DFT results

[r2SCAN+U+rVV10] NiO2 in R-3m: per-atom electron population of the occupied Ni(3d) states = 7.9, band center ε_3d − E_VBM of occupied Ni states = -3.51 eV, per-atom electron population of the occupied O(2p) states = 4.7, band center ε_2p − E_VBM of occupied O states = -2.90 eV
[r2SCAN] Ba2CaSn2 in C2/m: per-atom electron population of the occupied Ba(5p) states = 6.0, normalized first moment of the occupied Ba 5p projected density of states about E_F = -14.19 eV, per-atom electron population of the occupied Sn(5s) states = 1.7, normalized first moment of the occupied Sn 5s projected density of states about E_F = -6.72 eV, per-atom electron population of the occupied Sn(5p) states = 4.0, normalized first moment of the occupied Sn 5p projected density of states about E_F = -1.31 eV
[r2SCAN] EuPdAl4Si2 in P4/mmm: per-atom electron population of the occupied Eu(5d) states = 1.9, normalized first moment of the occupied Eu 5d projected density of states about E_F = -3.89 eV, per-atom electron population of the occupied Eu(4f) states = 6.8, normalized first moment of the occupied Eu 4f projected density of states about E_F = -0.73 eV, per-atom electron population of the occupied Pd(4d) states = 9.3, normalized first moment of the occupied Pd 4d projected density of states about E_F = -5.00 eV
[r2SCAN] IrZn8 in I4/mmm: per-atom electron population of the occupied Ir(5d) states = 8.7, normalized first moment of the occupied Ir 5d projected density of states about E_F = -2.64 eV, per-atom electron population of the occupied Zn(3d) states = 10, normalized first moment of the occupied Zn 3d projected density of states about E_F = -7.89 eV
[r2SCAN+U] FeGeF4 in Pmn21: per-atom electron population of the occupied Fe(3d) states = 6.1, band center ε_3d − E_VBM of occupied Fe states = -3.22 eV, per-atom electron population of the occupied Ge(4s) states = 1.7, band center ε_4s − E_VBM of occupied Ge states = -4.58 eV, per-atom electron population of the occupied Ge(4p) states = 0.9, band center ε_4p − E_VBM of occupied Ge states = -4.63 eV
[r2SCAN+rVV10] Cs2CaBr4 in I4/mmm: per-atom electron population of the occupied Cs(5p) states = 6.0, band center ε_5p − E_VBM of occupied Cs states = -6.48 eV, per-atom electron population of the occupied Br(4p) states = 5.8, band center ε_4p − E_VBM of occupied Br states = -0.86 eV
[r2SCAN] SrAg4Ga in Cmmm: per-atom electron population of the occupied Ag(4d) states = 9.8, normalized first moment of the occupied Ag 4d projected density of states about E_F = -5.04 eV, per-atom electron population of the occupied Ga(4s) states = 1.5, normalized first moment of the occupied Ga 4s projected density of states about E_F = -6.45 eV, per-atom electron population of the occupied Ga(4p) states = 3.0, normalized first moment of the occupied Ga 4p projected density of states about E_F = -2.59 eV
[r2SCAN] BaIr2In8 in C2/m: per-atom electron population of the occupied Ba(5p) states = 5.9, normalized first moment of the occupied Ba 5p projected density of states about E_F = -14.15 eV, per-atom electron population of the occupied Ir(5d) states = 8.1, normalized first moment of the occupied Ir 5d projected density of states about E_F = -2.73 eV, per-atom electron population of the occupied In(5s) states = 1.2, normalized first moment of the occupied In 5s projected density of states about E_F = -5.66 eV
[r2SCAN+U] NaFeF3 in Pnma: per-atom electron population of the occupied Fe(3d) states = 6.1, band center ε_3d − E_VBM of occupied Fe states = -3.29 eV, per-atom electron population of the occupied F(2p) states = 5.8, band center ε_2p − E_VBM of occupied F states = -5.18 eV
[r2SCAN] GaNb(PO4)2(SO4) in Cc: per-atom electron population of the occupied P(3p) states = 1.0, band center ε_3p − E_VBM of occupied P states = -5.10 eV, per-atom electron population of the occupied S(3p) states = 1.2, band center ε_3p − E_VBM of occupied S states = -6.81 eV, per-atom electron population of the occupied O(2p) states = 4.9, band center ε_2p − E_VBM of occupied O states = -3.08 eV
[r2SCAN] HfTi3As2P2 in P3m1: per-atom electron population of the occupied Hf(5d) states = 3.2, per-atom electron population of the occupied Ti(3d) states = 3.0, normalized first moment of the occupied Ti 3d projected density of states about E_F = -2.55 eV, per-atom electron population of the occupied As(4s) states = 1.6, normalized first moment of the occupied As 4s projected density of states about E_F = -11.37 eV, per-atom electron population of the occupied As(4p) states = 3.8
[r2SCAN+rVV10] NH4PO2F2 in Pnma: per-atom electron population of the occupied O(2p) states = 5.0, band center ε_2p − E_VBM of occupied O states = -1.59 eV, per-atom electron population of the occupied F(2p) states = 5.5, band center ε_2p − E_VBM of occupied F states = -4.89 eV
[r2SCAN] Pd3CuAl4 in P4/mmm: per-atom electron population of the occupied Pd(4d) states = 9.4, normalized first moment of the occupied Pd 4d projected density of states about E_F = -4.23 eV, per-atom electron population of the occupied Cu(3d) states = 9.7, normalized first moment of the occupied Cu 3d projected density of states about E_F = -4.18 eV, per-atom electron population of the occupied Al(3p) states = 2.3, normalized first moment of the occupied Al 3p projected density of states about E_F = -4.42 eV
[r2SCAN] YMg4Zn in Pmma: per-atom electron population of the occupied Y(4d) states = 2.7, normalized first moment of the occupied Y 4d projected density of states about E_F = -1.26 eV, per-atom electron population of the occupied Zn(3d) states = 10, normalized first moment of the occupied Zn 3d projected density of states about E_F = -7.58 eV
[r2SCAN+U] CoFe(PO4)F in Cc: per-atom electron population of the occupied Co(3d) states = 7.2, band center ε_3d − E_VBM of occupied Co states = -3.44 eV, per-atom electron population of the occupied Fe(3d) states = 6.2, band center ε_3d − E_VBM of occupied Fe states = -3.28 eV, per-atom electron population of the occupied P(3p) states = 1.0, band center ε_3p − E_VBM of occupied P states = -6.93 eV
[r2SCAN+U+rVV10] TlCdFe2I8 in P1: per-atom electron population of the occupied Tl(6s) states = 2.0, band center ε_6s − E_VBM of occupied Tl states = -3.92 eV, per-atom electron population of the occupied Tl(6p) states = 0.9, per-atom electron population of the occupied Cd(4d) states = 10, band center ε_4d − E_VBM of occupied Cd states = -8.05 eV, per-atom electron population of the occupied Fe(3d) states = 6.2